Simulation summary

Pnma SrCaSi(001) on P42/mnm SnO2(100); r²SCAN+rVV10; W$_{sep}$: 2.40 J/m^2; shortest film–substrate distance: 1.69 Å; interface dipole Δ: -3.28 eV
Fm$\bar{3}$m NiSi$_{2}$ (111)/I$\bar{4}$2d MgSiAs$_{2}$ (110); r²SCAN+rVV10 with HSE06 band edges (remark: this method failed a lab check: a barrier's change between two metals on one substrate); Φ$_{Bn}$: 0.564 eV; Φ$_{Bp}$: 1.19 eV
P-31m Ta2N(10-10) on Fm-3m CaF2(110); r²SCAN+rVV10 (remark: this method failed a lab check: work of separation); W$_{sep}$: 1.13 J/m^2
Au contact on Cd$_{2}$SeTe (110); DFT (r2SCAN); interfacial energy per unit area (γ$_{int}$): 0.664 J/m^2
Pnma SnSe (100)/Pnnm OsP$_{2}$ (010) interface; r²SCAN+rVV10; W$_{sep}$: 0.775 J/m^2; shortest film–substrate distance: 2.40 Å; interface dipole Δ: -1.19 eV
R-3c Ba3W2O9(01-12) on F-43m InP(110); r²SCAN+rVV10; W$_{sep}$: 0.611 J/m^2; shortest film–substrate distance: 2.31 Å; interface dipole Δ: -1.31 eV
Fm$\bar{3}$m PbS (110)/I4/mmm CsAuCl$_{3}$ (112) interface; r²SCAN+rVV10; W$_{sep}$: 0.488 J/m^2; shortest film–substrate distance: 2.36 Å; interface dipole Δ: -0.793 eV
CoAl contact on AlP (110); r²SCAN with HSE06 band edges (remark: this method failed a lab check: a barrier's change between two contacts on one III–V crystal; this method failed a lab check: a barrier's change between two nitrides or other such compounds on Si or Ge); Φ$_{Bn}$: 0.495 eV; Φ$_{Bp}$: 1.76 eV
RhGe contact on SiGe (100); DFT (r2SCAN); interfacial energy per unit area (γ$_{int}$): 0.918 J/m^2
P6$_{3}$/mmc Ti$_{2}$AlC (0001)/Pa$\bar{3}$ MgSe$_{2}$ (100) interface; r²SCAN+rVV10; shortest film–substrate distance: 2.42 Å; interface dipole Δ: 0.746 eV
I$\bar{4}$2d CdSnAs$_{2}$ (110)/F$\bar{4}$3m CdS (110) interface; r²SCAN+rVV10; W$_{sep}$: 1.16 J/m^2; shortest film–substrate distance: 2.53 Å; interface dipole Δ: -0.263 eV
Pnma BiF$_{3}$ (010)/F$\bar{4}$3m GaN (100) interface; r²SCAN+rVV10; W$_{sep}$: 2.85 J/m^2; shortest film–substrate distance: 1.89 Å; interface dipole Δ: -1.45 eV
InAs$_{1-x}$Sb$_{x}$ (x = 0.625)/In$_{x}$Ga$_{1-x}$Sb (x = 0.5625) on InAs$_{0.375}$Sb$_{0.625}$(001); HSE06 with spin–orbit coupling (remark: a layer has next to no gap); conduction band step from InAs$_{0.375}$Sb$_{0.625}$ to In$_{0.5625}$Ga$_{0.4375}$Sb: 0.323 eV; valence band step from In$_{0.5625}$Ga$_{0.4375}$Sb to InAs$_{0.375}$Sb$_{0.625}$: -0.151 eV; calculated band gap of InAs$_{0.375}$Sb$_{0.625}$: -0.0267 eV; calculated band gap of In$_{0.5625}$Ga$_{0.4375}$Sb: 0.145 eV
P6$_{3}$/mmc MoTe$_{2}$ (0001)/P6$_{3}$22 SrTa$_{4}$O$_{11}$ (11$\bar{2}$0) interface; r²SCAN+rVV10; shortest film–substrate distance: 3.01 Å
I4/mcm Ta$_{2}$B (001)/Pm$\bar{3}$m SrTiO$_{3}$ (100) interface; r²SCAN+rVV10; shortest film–substrate distance: 2.07 Å; interface dipole Δ: 1.07 eV
Fm$\bar{3}$m CoSi$_{2}$ (111)/Fm$\bar{3}$m NiSi$_{2}$ (111) interface; r²SCAN+rVV10; W$_{sep}$: 3.47 J/m^2; shortest film–substrate distance: 2.23 Å; Φ(CoSi$_{2}$) − Φ(NiSi$_{2}$): 0.541 eV